Simulation summary

DFT-r2SCAN run on Ru3Ni (space group P-6m2), neutral Ru-on-Ni antisite, under +1% of biaxial strain in the (0001) plane, 36-atom cell finished: average DOS within approximately ±0.4 eV of the Fermi level = 1.018 states/eV per atom
DFT (LDA) run on Ba2TiNbO6 (space group P4/mmm) finished: average DOS within approximately ±0.4 eV of the Fermi level = 0.213 states/eV per atom
DFT (LDA) run on fcc iridium finished: average DOS within approximately ±0.4 eV of the Fermi level = 0.943 states/eV per atom
PW91 run on Heusler Co2MnSi finished: average DOS within approximately ±0.4 eV of the Fermi level = 0.406 states/eV per atom, largest on-site spin moment = 2.916 μ_B; vs lab value: ordered moment 3.6 μB (L21, for Mn)
DFT-PBEsol run on PtPd2NiSiGe3 (space group Pm) finished: average DOS within approximately ±0.4 eV of the Fermi level = 0.284 states/eV per atom, mixing enthalpy with respect to Pm PtPd2NiGe4 and Pm PtPd2NiSi4 = 4.749 meV/atom
PBE+D3 run on Ba2Ag2CS (space group P-6m2) finished: average DOS within approximately ±0.4 eV of the Fermi level = 0.198 states/eV per atom
DFT-PBEsol run on Nb2CN (space group P-3m1), neutral N-site vacancy (V_N), (0001)-oriented, in-plane biaxial strain of +2%, supercell size 36 atoms finished: average DOS within approximately ±0.4 eV of the Fermi level = 0.428 states/eV per atom
DFT-PBEsol run on BiRuO3 (space group R3c) (remark: doubtful) finished: average DOS within approximately ±0.4 eV of the Fermi level = 0.577 states/eV per atom